Calculated properties

With SCAN, we obtain for CoPtSi<sub>4</sub> (P4/mmm, no. 123) (remark: doubtful: it includes the strain energy of another functional's geometry) an energy of mixing from CoSi2 and PtSi2 in the Fm-3m structure of -6.423 meV/atom.
With DFT (LDA), we obtain for Cs<sub>2</sub>ZrBr<sub>6</sub> (P-3m1, no. 164) (remark: doubtful) a mean electron effective mass of 1.53 electron masses.
Calculations on TiNbC (R-3m) with SevenNet-0 (machine-learned potential) yield a shear modulus (Hill average) of 63.73 GPa, a Young's modulus (Hill average) of 166.6 GPa, an elastic constant C11 of 287.7 GPa, an elastic constant C12 of 102.7 GPa, an elastic constant C13 of 81.07 GPa and an elastic constant C33 of 211.8 GPa.
With DFT (r2SCAN), we obtain for TiVAl<sub>2</sub> (I4/mmm, no. 139) a resistivity times mean free path, ρλ (in the basal plane) of 11.81 10⁻¹⁶ Ω m² and a resistivity times mean free path, ρλ (along c) of 12.22 10⁻¹⁶ Ω m².